DFT results

1. ZrSnO4 (zirconium tin oxide) in P212121: DFT (LDA) (remark: doubtful: it includes the strain energy of another functional's geometry) energy of mixing from ZrO2 and SnO2 in the Pbca structure 17.57 meV/atom